Simulation summary

Calculations on CaNiF6 in No. 148 (+3.6% (11-20) biaxial strain) with PBEsol yield a median photon energy of the optical transitions of 4.814 eV, a strain energy of 4.323 meV per atom and a mean in-plane stress (negative in compression) of 1.953 GPa. With rev-vdW-DF2, we obtain for CFN in No. 107 (at 2 gigapascals) a median photon energy of the optical transitions of 8.759 eV. With mTASK, we obtain for Pb4SSe2Te in Cccm a median photon energy of the optical transitions of 3.598 eV. With TASK, we obtain for BaLi4Sb2 in R-3m (+6.75% shear strain between [0001] and [11-20]) a median photon energy of the optical transitions of 4.810 eV. With HSE06+BSE, we obtain for ScGeIO6 in No. 149 (using the ScPbIO6 cell parameters) a median photon energy of the optical transitions of 5.891 eV. With rev-vdW-DF2, we obtain for NiN4H6O4 in No. 12 a median photon energy of the optical transitions of 5.314 eV. Calculations on SrO (strontium oxide) in No. 194 (-2% (11-20) biaxial strain) with HSE06+BSE yield a median photon energy of the optical transitions of 8.005 eV. With r2SCAN, we obtain for Cs2LiAgBr2Cl2 in Pmm2 a median photon energy of the optical transitions of 9.664 eV. Calculations on Li6PO5I in F-43m with BEEF-vdW yield a median photon energy of the optical transitions of 9.021 eV. Calculations on Ag2CuPS4 in No. 121 with PBEsol yield a median photon energy of the optical transitions of 3.913 eV and a directionally averaged hole effective mass (harmonic mean) of 1.073 m₀. With rev-vdW-DF2, we obtain for molybdenum trioxide-II in No. 11 (sheared by +1.5% between the [100] and [010] axes) a median photon energy of the optical transitions of 5.179 eV, a strain energy of 0.585 meV per atom and a shear stress τ of 0.978 GPa. With PBEsol, we obtain for Ag4CdHgBr8 in Amm2 a median photon energy of the optical transitions of 6.589 eV. With SCAN, we obtain for Mg2FeH6 (magnesium iron hydride) in No. 225 a median photon energy of the optical transitions of 7.600 eV. With PBEsol, we obtain for Ba2BiTaO6 in No. 148 (at 6 gigapascals) a median photon energy of the optical transitions of 6.708 eV. Calculations on NaF5 in No. 141 (at 5 gigapascals) with G0W0+BSE yield a median photon energy of the optical transitions of 1.851 eV. Calculations on Cu2ZnSiSe4 in Pmn21 (at 2 GPa) with r2SCAN yield a median photon energy of the optical transitions of 5.208 eV. With r2SCAN, we obtain for Na2ZnSiSe4 in No. 121 a median photon energy of the optical transitions of 6.239 eV. Calculations on KSbN2 in No. 227 with PBEsol yield a median photon energy of the optical transitions of 3.692 eV. Calculations on Ga2Al2NAs3 in No. 115 (+1.5% (001) biaxial strain) with GAM yield a median photon energy of the optical transitions of 4.389 eV. With PBEsol, we obtain for InNbP2O8 in No. 12 a median photon energy of the optical transitions of 6.024 eV. With PBEsol, we obtain for AgP3O8 in No. 12 a median photon energy of the optical transitions of 11.05 eV. Calculations on Ag5F4Cl in I4/m with r2SCAN yield a median photon energy of the optical transitions of 6.371 eV. With r2SCAN, we obtain for Pb2ZnGe2O7 in No. 113 (at 3 gigapascals) a median photon energy of the optical transitions of 7.822 eV. Calculations on CuNbO3 in No. 14 (-1% (001) biaxial strain) with r2SCAN yield a median photon energy of the optical transitions of 3.509 eV, a strain energy of 1.975 meV per atom and a mean in-plane stress (negative in compression) of -2.674 GPa. Calculations on NaZrPO5 in No. 15 (+2.4% (001) biaxial strain) with r2SCAN yield a median photon energy of the optical transitions of 10.33 eV, a strain energy of 6.993 meV per atom and a mean in-plane stress (negative in compression) of 3.809 GPa. With rev-vdW-DF2, we obtain for AuSbS2 in No. 62 a median photon energy of the optical transitions of 2.801 eV. With r²SCAN+rVV10, we obtain for HfSn4S4Se6 in No. 156 a median photon energy of the optical transitions of 4.938 eV. Calculations on ZnO (zinc oxide) in No. 156 with AK13 yield a median photon energy of the optical transitions of 9.918 eV. Calculations on BaAgPO4 in No. 112 with r2SCAN yield a median photon energy of the optical transitions of 10.83 eV. Calculations on SeO2 in Pmc21 (+1.5% biaxial strain in the (100) plane) with r²SCAN+D3(BJ) yield a median photon energy of the optical transitions of 7.232 eV, a strain energy of 0.525 meV per atom and a mean in-plane stress (negative in compression) of 0.814 GPa. With r2SCAN, we obtain for KAgC2 in No. 131 a median photon energy of the optical transitions of 5.715 eV. Calculations on SiSe2 (silicon diselenide) in No. 164 with HSE06+BSE yield a median photon energy of the optical transitions of 4.968 eV.